low-density non-crystalline InGaZnO4 (mass density 4.75 g/cm³), Zn atom (neighbours O at 1.85, 1.96 and 2.03 Å; H at 1.71 Å; nearest metal Zn at 2.50 Å; 1.71 Å from the defect) at an O vacancy holding two H (charge 0; as two H on metals; the missing O was bonded to 1 In and 3 Zn; nearest metals Zn at 1.9 Å, In at 2.0 Å, Zn at 2.1 Å, Zn at 2.9 Å and Zn at 3.1 Å) / LAK on r2SCAN geometries (remark: such values missed their lab check; a learned potential made the glass) / ⁶⁷Zn quadrupolar coupling constant C_Q: -25.0 MHz / η (EFG): 0.13